Computed values

1. AlN (P63mc, no. 186), I2 stacking fault on (0001), n-type, carrier concentration 10×10²⁰ cm⁻³: PBEsol on r2SCAN geometries (remark: not checked against measurements) fault energy per unit area -44.3 mJ/m²
2. Ge (Fd-3m, no. 227), (111) coherent twin boundary, 3% out-of-plane compression, with work against the resulting constant stress counted in the energy: DFT-r2SCAN (remark: not checked against measurements) fault energy per unit area 46.3 mJ/m²